SrAs2O6 (P6_3/mcm), (10-11)-oriented surface, 5.9 Å film / HSE06 hybrid DFT / calculated E_gap 5.05 eV
LaCsSeTe (R3m) / r2SCAN+D4 / calculated E_gap 2.06 eV